Simulation summary

## Sc4BBi2 in I4/mmm, (001) surface, 7.5 Å film
DFT-r2SCAN results
vacuum work function: 2.91 eV

## (100)-oriented η-AuSn$_4$ surface in Ccce, film 9.8 angstroms in thickness
DFT-PBEsol results
vacuum work function: 4.30 eV

## (11-20)-oriented NbW$_2$AlN$_4$ surface in P3m1, film 7.5 angstroms in thickness
DFT-r2SCAN results
vacuum work function: 3.63 eV

## (110)-oriented CoNi$_2$Zn surface in P4/mmm, film 5.3 angstroms in thickness
DFT-r2SCAN results
vacuum work function: 4.71 eV

## (110)-oriented MoIr$_3$Al$_2$ surface in P4/mmm, film 10.2 angstroms in thickness
DFT-PBEsol results
vacuum work function: 4.91 eV

## PdV$_2$S$_2$Se$_4$ in C2/m, free-standing 2D crystal, 1 layer thick
DFT (LDA) results
vacuum work function: 5.69 eV

## (110)-oriented Ti$_5$Ni$_3$ surface in P4/mmm, film 10.5 angstroms in thickness
DFT (LDA) results
vacuum work function: 3.89 eV

## Ba3Sn2 in P43212, (100) surface, 6.5 Å film
DFT-PBEsol results
vacuum work function: 2.47 eV

## Ca2LaY in P4mm, (110) surface, 7.9 Å film
MS-PBEl results
vacuum work function: 2.70 eV

## (11-20)-oriented BaPd$_2$Ga surface in R-3m, film 4.4 angstroms in thickness
DFT-r2SCAN results
vacuum work function: 3.55 eV

## (100)-oriented CaFeCoC$_2$ surface in I-4m2, film 5.1 angstroms in thickness
r²SCAN+rVV10 results
vacuum work function: 4.21 eV

## (100)-oriented ZrTi$_3$Ge$_2$ surface in I4mm, film 7.4 angstroms in thickness
r²SCAN+SOC results
vacuum work function: 3.81 eV